DFT results

Formula; Symmetry; System; Method; Remark; Formation energy [eV/atom]; measured
hexagonal WN; P63mc, hexagonal; -; PBE; doubtful: it includes the strain energy of another functional's geometry; -0.06; WN (phase not stated): formation enthalpy -24 kJ/mol
tetragonal AgTe2Se; I4/mmm, tetragonal; -; PBE; -; -0.03; -
InAlS3; Cm; sheet, 1 layer; revPBE+D3(BJ); doubtful: it includes the strain energy of another functional's geometry; -0.85; -
Sc4InGa2AlN8; Cm; -; PBEsol; -; -1.19; -